DFT results

Within G0W0 from r²SCAN, NaGaOS (space group Pmc2₁, no. 26) is found to have a least direct gap by G0W0 from r2SCAN of 5.00 eV and an excess of the least direct gap over the band gap by G0W0 from r2SCAN of 0.06 eV. Within r²SCAN+rVV10, Ba₂AgBi (space group Fm3̄m, no. 225) is found to have a volume of 36.4 Å³ per atom. Within DFT (PBE), NiZr(BO3)2 (space group R-3) is found to have a volume of 10.0 Å³ per atom. Within r²SCAN+U, Ra₃Fe₄MoO₁₂ (space group C2, no. 5) is found to have a density of 5.62 g/cm³ and an energy above competing phases of 19 meV/atom. Ag₃Cu₂F₇ (space group Cmmm, no. 65) was studied in r2SCAN meta-GGA, where its magnetic moment equals 0.00 μB per atom. WTcCl₇ (space group C2/m, no. 12) was studied in r²SCAN+U+rVV10, where its density equals 3.96 g/cm³. Within r2SCAN meta-GGA, C1b MgAgAs is found to have a density of 5.54 g/cm³, an energy above competing phases of 58 meV/atom and a cohesive energy of 2.87 eV/atom. CuBe2Cr3O12 (space group C2) was studied in DFT (PBE), where its magnetic moment equals 0.06 μB per atom. TlFeBr3 (space group Amm2) was studied in DFT (PBE), where its volume equals 30.4 Å³ per atom. Within r²SCAN+U, Ca2CrReO6 (space group P21/c) is found to have a volume of 11.2 Å³ per atom. BeAl₂GeO₆ (space group P2₁, no. 4) was studied in r2SCAN meta-GGA, where its magnetic moment equals 0.00 μB per atom. Within r2SCAN meta-GGA, Ir₃Se₈ (space group R3̄, no. 148) is found to have a density of 9.22 g/cm³, an energy above competing phases of -14 meV/atom, a cohesive energy of 4.14 eV/atom and a states at Fermi level of 0.38 per eV per atom. trigonal Ge₂Sb₂Te₅ was studied in r²SCAN+rVV10, where its computed excess of a free layer's least direct gap over its band gap equals 0.10 eV, its depth of a free layer's highest filled level below the vacuum's equals 5.11 eV, its step in the vacuum level across a free layer equals 0.00 eV, its computed excess of a free layer's band gap over the crystal's equals 0.41 eV and its net moment of a free layer equals 0 μB per nm². BaPt₃B₂ (space group P6/mmm, no. 191) was studied in r2SCAN meta-GGA, where its volume equals 15.1 Å³ per atom. Within r²SCANh, KLiMg2P2 (space group P4/nmm) is found to have a magnetic moment of 0.00 μB per atom. Within r²SCAN+rVV10, I-AuBr is found to have a magnetic moment of 0.00 μB per atom.